When the reaction Al* + F* + Hacac(g) → Al(acac)* + HF(g) at a top Al atom (originally bonded to 3 O and 3 F) on fluorinated α-Al2O3(0001), with 15.3 F per nm² (1.37 nm² cell) is calculated with rev-vdW-DF2//r2SCAN+rVV10 (remark: not checked against measurements), the reaction energy of the ligand's uptake is 1.62 eV.
We ran RPBE//r2SCAN+rVV10 on the reaction Al* + F* + Hacac(g) → Al(acac)* + HF(g) at the added Al atom (originally bonded to 5 F) on alpha-AlF3 (01-12) slab with one surplus AlF3 formula unit on the surface (simulation cell with a 1.92 nm² cross-section parallel to the surface) (remark: not checked against measurements; a state may be metastable) and found that its reaction energy of the ligand's uptake is 0.52 eV.
When the reaction Hf(NH2)3* + F* + NH3(g) → Hf(NH2)4* + HF(g) at a top Hf atom (originally bonded to already come out onto the surface, 6.3 Å from its site, and has 6 F) on fluorinated monoclinic HfO2(-111), with 18.3 F per nm² (in a rebuilt form of the surface, 1.31 nm² cell) is calculated with ωB97M-V//r2SCAN+rVV10 (remark: not checked against measurements; the surface has many rebuilt forms, and lower ones may exist; the surface is metastable, as it has a lower form), the reaction energy of the ligand's uptake is 1.00 eV.